When the gas-phase abstraction reaction of GeCl2 with GeH3 to give GeCl and GeH3Cl is calculated with r²SCAN-D4//ωB97X-D3(BJ), the reaction enthalpy at 298 K is 7.8 kJ/mol.
When Au at the Σ13 (320) symmetric tilt grain boundary about [001] in fcc Cu (substituted for the most compressed Cu atom, one solute atom per 0.69 nm² of grain boundary) is calculated with DFT-r2SCAN (remark: this method missed its lab check), the segregation energy from a substitutional site in bulk Cu (negative if bound) is 0.10 eV.
We ran harmonic transition-state theory on optB88-vdW//rev-vdW-DF2 on the reaction Al(C2H5)(acac)* → Al(acac)* + C2H5* on Al/Ru-terminated RuAl(110) (acac: acetylacetonate) (remark: the same calculation in rev-vdW-DF2 missed its lab check on barriers) and found that its log10 of the forward rate constant in s⁻¹ (200 °C) is 9.6, its log10 of the forward rate constant in s⁻¹ (300 °C) is 10.6, its log10 of the forward rate constant in s⁻¹ (400 °C) is 11.2 and its log10 of the backward rate constant in s⁻¹ (300 °C, per site at unit coverages) is 11.8.
When a Se-on-O substitution (Se_O) in wurtzite zinc oxide in P6_3mc (spin state with total moment 1 μB for defect charge +1 and 0 μB for defect charge 0) is calculated with DFT-HSE06 (remark: from an extrapolated curve; such values missed their lab check), the relaxation energy (charge +1, from the geometry of charge 0) is 0.50 eV and the Huang Rhys factor (charge +1, from the geometry of charge 0) is 16.
We ran B3LYP-D4/C-PCM with no outer waters on the [Ge(HPO4)(H2PO4)(OH)3(H2O)]²⁻ anion in water (octahedral, singlet, ligand bound by 2 phosphoryl O, protonated at phosphoryl O ×3; ligand, in any protonation state: phosphate) and found that its O-H bond length of the most positive H is 0.972 Å, its zero-point energy is 348.7 kJ/mol and its coordination number of Ge is 6.
When the reaction N-H* + AlH3(NMe3) → N-AlH2(NMe3)* + H2 (first ligand exchange) on (0001) surface of β-Si3N4 covered with NH2 (6.0 nm⁻²) and NH (6.0 nm⁻²) (1.50 nm² surface cell) is calculated with rev-vdW-DF2//r²SCAN+rVV10 (remark: r2SCAN+rVV10 missed its lab check on barriers), the activation barrier (from the adsorbed state) is 1.09 eV, the transition-state energy (relative to the separated reactants) is 0.34 eV and the reverse barrier (from the adsorbed products) is 1.47 eV.
We ran ωB97M-V//ωB97X-D3(BJ) on the gas-phase dissociative electron attachment e⁻ + Cr(CO)4(PF3) → Cr(CO)4⁻ + PF3 (remark: not checked against measurements) and found that its thermochemical threshold energy at 0 K is -0.02 eV.
When NO/Rh(111) with 1.9 EtCp nm⁻² preadsorbed (1.57 nm² surface supercell) is calculated with r²SCAN+rVV10//rev-vdW-DF2 (remark: the same calculation in rev-vdW-DF2 missed its lab check on clean surfaces; the slab's lower magnetic state isn't used), the adsorption energy (negative if bound) is -2.89 eV.